Computed values

formula & symmetry & system & theory & remark & result \\
\hline
ordered W$_{0.5}$Mo$_{0.5}$N & P6$_{3}$/mmc, no. 194 & - & PBE & - & density of states N(E) averaged over approximately E$_{F}$ ± 0.4 eV 0.369 states/eV per atom \\
LiIn & Pm-3m & neutral Li vacancy, 32-atom cell & PBEsol & - & density of states N(E) averaged over approximately E$_{F}$ ± 0.4 eV 0.312 states/eV per atom \\
Ru2Co3Rh & P3m1 & - & PBEsol & - & density of states N(E) averaged over approximately E$_{F}$ ± 0.4 eV 1.370 states/eV per atom; spin polarisation near the Fermi level -16.17 %; maximum spin magnetic moment on a single atom 1.427 μB \\
ordered PtS$_{0.5}$Se$_{1.5}$ & P3m1, no. 156 & - & LDA & - & density of states N(E) averaged over approximately E$_{F}$ ± 0.4 eV 0.252 states/eV per atom \\
AuHf$_{2}$ & I4/mmm, no. 139 & -0.75% biaxial strain in the (001) plane & PW91 & - & density of states N(E) averaged over approximately E$_{F}$ ± 0.4 eV 0.485 states/eV per atom \\
Si$_{3}$CSn$_{2}$ & P3m1, no. 156 & - & LDA & - & density of states N(E) averaged over approximately E$_{F}$ ± 0.4 eV 0.139 states/eV per atom \\
MnAg$_{2}$SiO$_{4}$ & P-3m1, no. 164 & Pb-for-Ag substitution, doped with 25% lead, biaxially strained by +3% in the ordered crystal's own (0001) plane & LDA & - & density of states N(E) averaged over approximately E$_{F}$ ± 0.4 eV 0.253 states/eV per atom; spin polarisation near the Fermi level -50.80 %; total spin moment per cell 5.417 μB; maximum spin magnetic moment on a single atom 2.561 μB \\
Ni$_{3}$CoSi$_{8}$ & Cmmm, no. 65 & Ag-for-Ni substitution (site 1 of 2), on 1 of 6 sublattice sites & optB88-vdW & - & density of states N(E) averaged over approximately E$_{F}$ ± 0.4 eV 0.294 states/eV per atom \\
ordered Sn$_{0.5}$Si$_{1.5}$Ge$_{3}$Pb & Cm, no. 8 & - & PBEsol & - & density of states N(E) averaged over approximately E$_{F}$ ± 0.4 eV 0.107 states/eV per atom; energy of mixing ΔE$_{mix}$ (reference states: SnSiGe$_{2}$ and PbSiGe$_{2}$, both in space group Cm) 4.842 meV atom⁻¹ \\
MoNbSe$_{4}$ & Pmma, no. 51 & As-for-Se substitution (next to 1 Mo and 2 Nb), on 1 of 16 sublattice sites & LDA & doubtful: the cells may differ in a second way, such as a distortion that only some of them made, so their differences needn't come from the stated change & density of states N(E) averaged over approximately E$_{F}$ ± 0.4 eV 0.528 states/eV per atom \\
LaSb$_{2}$As$_{3}$ & Amm2, no. 38 & Sn-for-As substitution (next to 6 Sb), doped with 16.7% tin, biaxially strained by +1.5% in the ordered crystal's own (10-10) plane & r2SCAN & - & density of states N(E) averaged over approximately E$_{F}$ ± 0.4 eV 0.395 states/eV per atom \\
TiVS2Se2 & - & sheet & PBE & - & density of states N(E) averaged over approximately E$_{F}$ ± 0.4 eV 0.506 states/eV per atom; spin polarisation near the Fermi level 22.86 %; maximum spin magnetic moment on a single atom 0.524 μB \\
ordered Sn$_{0.25}$Si$_{1.25}$Ge$_{0.5}$C & P3m1, no. 156 & - & PBEsol & - & density of states N(E) averaged over approximately E$_{F}$ ± 0.4 eV 0.154 states/eV per atom \\
MoTaSe$_{4}$ & P-6m2, no. 187 & neutral Se vacancy (next to 3 Ta), 24-atom host supercell & SCAN & doubtful: the average over energy may be far from the value at the Fermi level itself, and can even change the other way & density of states N(E) averaged over approximately E$_{F}$ ± 0.4 eV 0.308 states/eV per atom \\
W3Mo5N8 & Pm & neutral Mo vacancy (site 4 of 5), 32-atom cell & r²SCAN+rVV10 & - & density of states N(E) averaged over approximately E$_{F}$ ± 0.4 eV 0.336 states/eV per atom \\
PbSn$_{3}$In$_{4}$ & I-42m, no. 121 & - & PBEsol & - & density of states N(E) averaged over approximately E$_{F}$ ± 0.4 eV 0.548 states/eV per atom \\